First-principles data

- slab model of the tetragonal ZrO$_{2}$ (001) surface (P42/nmc, free-standing, 2 cation layers), Miller indices referred to a 3.6 × 3.6 × 5.2 Å cell, 2 H$_{2}$O adsorbed per 26 Å² surface cell on each side: LDA on r²SCAN+rVV10 geometries (remark: not checked against measurements) E$_{rel}$ of the parent crystal (reference: bulk monoclinic P21/c) 54.7 meV per cation
- slab model of the orthorhombic Pca21 HfO$_{2}$ (011) surface (free-standing, 8 cation layers), polar axis along c, clean surfaces, labeled by the as-cut polarization: LDA on r²SCAN+rVV10 geometries (remark: not checked against measurements) E$_{rel}$ of the parent crystal (reference: bulk monoclinic P21/c) 48.6 meV per cation
- a free-standing (111) film of 5 cation layers cut from polar orthorhombic (Pca21) Hf0.5Zr0.5O2, polar axis c, Hf and Zr in alternate planes, 1×2 cell, with 3 × (OH⁻ added on the positive face and H⁺ added on the negative face) per 91 Å² cell: one-shot HSE06 on r²SCAN+rVV10 orbitals and geometries (remark: not checked against measurements) E$_{rel}$ of the parent crystal (reference: bulk monoclinic P21/c) 66.1 meV per cation